First-principles data

r2SCAN meta-GGA gives Na2TlInBr4 (P2/m, no. 10) a hole mass (harmonic mean over directions) of 0.843 m_e.